Computed values

Calculations on Mn6O5F7 in P1, triclinic with r2SCAN+U yield a Mn 3d partial density of states at the Fermi level per eV per Mn atom of 0.15, an O 2p partial density of states at the Fermi level per eV per O atom of 0.088 and a F 2p partial density of states at the Fermi level per eV per F atom of 0.019.
With r2SCAN+rVV10, we obtain for Ag6Tl4S5 in P31m, trigonal a ΔHf of -0.18 eV atom⁻¹.
With r2SCAN+rVV10, we obtain for Y2N in P-3m1, trigonal a lightness (L*) of 56, a CIELAB a* of 3, a b* of 2 and a CIELAB chroma of 4.
Calculations on ordered NbGa1.5Al1.5 in P-4m2, tetragonal with r2SCAN yield an average volume per atom of 15.6 Å^3/atom.
Calculations on HgOsCl5 in P-1 with r2SCAN+rVV10 yield a total DOS at the Fermi energy calculated with SOC of 0.33 per eV per atom.
Calculations on SnIn5Sr5 in P-6m2, hexagonal with r2SCAN yield a bulk modulus K of 34 GPa.
Calculations on In2PdLi in Fm-3m, cubic with r2SCAN yield a mean Bader charge on lithium atoms of 0.86 e, a mean Bader charge on palladium atoms of -1.00 e and a mean Bader charge on indium atoms of 0.07 e.
With r2SCAN, we obtain for BiAg4F8 in R-3m, rhombohedral a fluorine 2p occupation number per atom of 5.7 and an EF-referenced center of mass of the occupied F 2p partial DOS of -4.09 eV.
With r2SCAN+U, we obtain for MoCrO4 in C2/c, monoclinic an effective density of states in the valence band at 300 K of 5.2e+19 per cm³, a spacing between the uppermost valence band and the next one of like spin of 0.12 eV and a depth of the opposite-spin valence-band top below the VBM of 2.30 eV.
Calculations on RaGaBO3F2 in P6_3/m, hexagonal with r2SCAN yield an average volume per atom of 13.1 Å^3/atom.
Calculations on ScRhZn11 in C2/m with r2SCAN yield a ΔHf of -0.24 eV atom⁻¹.
With r2SCAN, we obtain for HfTh2Ca3P6 in C2/m, monoclinic an average Bader volume of Ca of 13.9 Å³, an average Bader volume of Th of 21.6 Å³, an average Bader volume of Hf of 14.2 Å³ and an average Bader volume of P of 31.8 Å³.
With r2SCAN, we obtain for TiCuAu2 in Pmmn a Ti 3d partial density of states at the Fermi level per eV per Ti atom of 1.55, a Cu 3d partial density of states at the Fermi level per eV per Cu atom of 0.087 and an Au 5d partial density of states at the Fermi level per eV per Au atom of 0.12.
With r2SCAN, we obtain for Zn8AuPt3 in I4/mmm, tetragonal a reflectivity (450 nm) of 68 %, a reflectivity (550 nm) of 75 %, a reflectivity (633 nm) of 80 % and a reflectivity (650 nm) of 81 %.
With r2SCAN+rVV10, we obtain for C5H4NBr3 in C2/m, monoclinic a mean Bader charge on carbon atoms of 0.23 e, a mean Bader charge on hydrogen atoms of 0.24 e, a mean Bader charge on nitrogen atoms of -1.36 e and a mean Bader charge on bromine atoms of -0.24 e.
With r2SCAN, we obtain for Zr2SbAs in P63/mmc a ΔHf of -1.14 eV atom⁻¹.
With r2SCAN+rVV10, we obtain for C13H11ClN2O2 in P-1, triclinic a distance between the nearest hydrogen and nitrogen atoms of 1.02 Å, a distance between the nearest carbon and hydrogen atoms of 1.08 Å, a distance between the nearest carbon and oxygen atoms of 1.24 Å, a dNN(C–C) of 1.36 Å and a distance between the nearest carbon and chlorine atoms of 1.74 Å.
Calculations on NpAc5N6 in C2/m, monoclinic with r2SCAN yield a total DOS at the Fermi energy calculated with SOC of 0.28 per eV per atom.
With r2SCAN, we obtain for Ni2Dy5Sb in I4/mcm, tetragonal a total DOS at the Fermi energy calculated with SOC of 0.77 per eV per atom.
Calculations on Co3Nb2Ge in P6_3/mmc, hexagonal with r2SCAN yield a dNN(Co–Co) of 2.32 Å, a distance between the nearest cobalt and germanium atoms of 2.49 Å and a distance between the nearest niobium and cobalt atoms of 2.83 Å.
With r2SCAN shifted to the HSE06 gap, we obtain for sodium pentahydrogen bis(phosphate) in P2_1/c, monoclinic a zero-frequency electronic refractive index of 1.48, a high-frequency dielectric constant of 2.20, an optical constant n at 589 nm of 1.49, a birefringence in the long-wavelength limit of 0.051, an optical anisotropy Δn (589 nm) of 0.052 and an Abbe coefficient of 88.
Calculations on Na6AuF12 in P-1 with HSE06 yield a largest sphere-integrated F moment magnitude of 0.48 μB.
With r2SCAN, we obtain for InSc3P in Pm-3m, cubic a Sc 3d partial density of states at the Fermi level per eV per Sc atom of 0.66, an In 5s partial density of states at the Fermi level per eV per In atom of 0.00, an In 5p partial density of states at the Fermi level per eV per In atom of 0.006 and a P 3p partial density of states at the Fermi level per eV per P atom of 0.038.
With r2SCAN, we obtain for cotunnite-type calcium dihydride a bulk modulus K of 49 GPa.
Calculations on TiMnSb2O8 in Cmmm, orthorhombic with r2SCAN+U yield a magnetic moment of 0.00 Bohr magnetons per atom.
Calculations on U2CeLi3S6 in C2/m, monoclinic with r2SCAN yield a sulfur 3p occupation number per atom of 4.7 and an EF-referenced center of mass of the occupied S 3p partial DOS of -3.93 eV.
Calculations on SrTiPd2 in P4/mmm with r2SCAN yield an interband ε2 at 3 eV of 7.8 and an interband ε2 at 5 eV of 7.0.
Calculations on C11H8Cl3HgN3O in P-1, triclinic with r2SCAN+rVV10 yield a nitrogen 2p occupation number per atom of 3.4, an occupied N 2p band center relative to the valence band maximum of -5.24 eV, a hydrogen 1s occupation number per atom of 0.6, an occupied H 1s band center relative to the valence band maximum of -6.27 eV, a chlorine 3p occupation number per atom of 5.4 and an occupied Cl 3p band center relative to the valence band maximum of -2.92 eV.
Calculations on K4IBr2Cl in Imma, orthorhombic with r2SCAN+rVV10 yield a distance between the nearest potassium and bromine atoms of 3.22 Å, a distance between the nearest potassium and chlorine atoms of 3.24 Å and a distance between the nearest potassium and iodine atoms of 3.38 Å.
Calculations on Al3Zn5Sr2 in P-4m2, tetragonal with r2SCAN yield a ΔHf of -0.25 eV atom⁻¹.
With r2SCAN+rVV10, we obtain for CeP2O6F2 in P-3m1, trigonal a cerium 5d occupation number per atom of 1.4, an occupied Ce 5d band center relative to the valence band maximum of -3.75 eV, a cerium 4f occupation number per atom of 0.8, an occupied Ce 4f band center relative to the valence band maximum of -2.00 eV, a phosphorus 3p occupation number per atom of 1.0 and an occupied P 3p band center relative to the valence band maximum of -4.97 eV.
Calculations on MgSr6Ba2 in Immm, orthorhombic with r2SCAN yield a magnetic moment of 0.00 Bohr magnetons per atom.